Computed values

TM predicts that Rh$_{2}$TiGe$_{2}$ (Fmmm) has a density of states within about 0.4 eV of the Fermi energy of 0.644 states/eV per atom.

mBEEF gives Rh$_{2}$BaGeAs (Fmm2) a density of states within about 0.4 eV of the Fermi energy of 0.442 states/eV per atom.

DFT-PBEsol predicts that BiCs$_{2}$F$_{6}$ (P$\bar{3}$m1) (remark: doubtful: the average over energy may be far from the value at the Fermi level itself, and can even change the other way) has a density of states within about 0.4 eV of the Fermi energy of 0.304 states/eV per atom.

DFT-PBEsol gives AuCu$_{2}$La$_{4}$Ge (Pmm2) a density of states within about 0.4 eV of the Fermi energy of 1.063 states/eV per atom, a Γ-point frequency of the computational cell's topmost phonon branch of 169.1 cm⁻¹ and a La$_{4}$Au$_{3}$Ge–La$_{4}$Cu$_{3}$Ge mixing energy (Pmm2 endmembers as reference) of 2.125 meV per atom.

DFT (LDA) gives Al$_{2}$GaInN$_{3}$As (Pm) a density of states within about 0.4 eV of the Fermi energy of 0.119 states/eV per atom.

HSE12s predicts that NiInSn (Ima2) has a density of states within about 0.4 eV of the Fermi energy of 0.334 states/eV per atom.

DFT-r2SCAN predicts that Ag$_{2}$CoPd$_{3}$ (P4/mmm) has a density of states within about 0.4 eV of the Fermi energy of 0.603 states/eV per atom, an electron spin polarization in an energy window around E$_{F}$ of -50.65 %, a Γ-point frequency of the computational cell's topmost phonon branch of 237.3 cm⁻¹ and a highest spin moment of any atom of 2.299 μ_B.

DFT-r2SCAN predicts that Zn$_{2}$BaP$_{2}$ (Fmmm) has a density of states within about 0.4 eV of the Fermi energy of 0.310 states/eV per atom and a Γ-point frequency of the computational cell's topmost phonon branch of 261.8 cm⁻¹.

DFT (LDA) predicts that Sc$_{2}$C (R$\bar{3}$m) has a density of states within about 0.4 eV of the Fermi energy of 0.783 states/eV per atom.

HSE12 predicts that ordered Sr$_{2.5}$Ca$_{0.5}$Ag$_{2}$Zn (C2/m) has a density of states within about 0.4 eV of the Fermi energy of 0.659 states/eV per atom and a Ca$_{3}$Ag$_{2}$Zn–Sr$_{3}$Ag$_{2}$Zn mixing energy (Cmmm endmembers as reference) of 7.669 meV per atom.

AM05 predicts that AgNi$_{3}$ (Pmm2) has a density of states within about 0.4 eV of the Fermi energy of 1.536 states/eV per atom, an electron spin polarization in an energy window around E$_{F}$ of -56.77 % and a highest spin moment of any atom of 0.529 μ_B.

PBEsol+SOC predicts that Sn$_{2}$Pr$_{2}$O$_{5}$S$_{2}$ (I4/mmm) has a density of states within about 0.4 eV of the Fermi energy of 1.072 states/eV per atom, a highest spin moment of any atom of 1.803 μ_B and a largest orbital moment magnitude on any atom of 1.619 μ_B.

DFT-r2SCAN gives SnAu$_{3}$MnMg (R3m) (remark: not the ground state) a density of states within about 0.4 eV of the Fermi energy of 0.386 states/eV per atom, an electron spin polarization in an energy window around E$_{F}$ of -25.89 %, a Γ-point frequency of the computational cell's topmost phonon branch of 242.6 cm⁻¹ and a highest spin moment of any atom of 4.359 μ_B.

LAK predicts that rock-salt ScS (Fm-3m) has a density of states within about 0.4 eV of the Fermi energy of 0.516 states/eV per atom.

r²SCAN+SOC gives Pt2B (Pnnm) a density of states within about 0.4 eV of the Fermi energy of 0.315 states/eV per atom.

BEEF-vdW gives ZnAgIn2Al6 (Amm2) a density of states within about 0.4 eV of the Fermi energy of 0.354 states/eV per atom, a G$_{H}$ of 27.34 GPa, an E$_{Hill}$ of 70.62 GPa, a Γ-point frequency of the computational cell's topmost phonon branch of 349.5 cm⁻¹, a ZnInAl$_{3}$–AgInAl$_{3}$ mixing energy (Cm endmembers as reference) of -1.396 meV per atom and a Poisson's ratio (Voigt–Reuss–Hill average) of 0.291.

r²SCAN+SOC gives HfNb2C2 (C2/m) a density of states within about 0.4 eV of the Fermi energy of 0.312 states/eV per atom.

DFT-PBEsol predicts that Nb$_{6}$Ti$_{2}$Zr (Fmmm) (remark: doubtful: it relaxed to a cell whose proportions differ from the given one's by over 8%) has a density of states within about 0.4 eV of the Fermi energy of 1.505 states/eV per atom, a Γ-point frequency of the computational cell's topmost phonon branch of 192.1 cm⁻¹ and a TiNb$_{2}$–ZrNb$_{2}$ mixing energy (I4/mmm endmembers as reference) of 13.54 meV per atom.

r²SCAN+rVV10 predicts that MnPSe$_{4}$ (P$\bar{1}$) has a density of states within about 0.4 eV of the Fermi energy of 0.272 states/eV per atom, an electron spin polarization in an energy window around E$_{F}$ of 9.13 %, a Γ-point frequency of the computational cell's topmost phonon branch of 374.3 cm⁻¹ and a highest spin moment of any atom of 2.998 μ_B.

vdW-DF-cx predicts that Zr3ScFe2Pd2 (I4mm) has a density of states within about 0.4 eV of the Fermi energy of 0.825 states/eV per atom, an electron spin polarization in an energy window around E$_{F}$ of 11.13 % and a highest spin moment of any atom of 1.081 μ_B.

TPSS predicts that HfTiB4 (P6/mmm) (1 + 1 superlattice) (remark: doubtful: the average over energy may be far from the value at the Fermi level itself, and can even change the other way) has a density of states within about 0.4 eV of the Fermi energy of 0.124 states/eV per atom.

DFT-HSE06 predicts that ZnYCa (Cm) has a density of states within about 0.4 eV of the Fermi energy of 0.710 states/eV per atom.

SCAN+rVV10 gives PtTiGe (P$\bar{6}$m2) a density of states within about 0.4 eV of the Fermi energy of 0.474 states/eV per atom.

DFT-r2SCAN gives Sn7Si9 (R3m) (on the lattice of Ge7Si9) a density of states within about 0.4 eV of the Fermi energy of 0.141 states/eV per atom.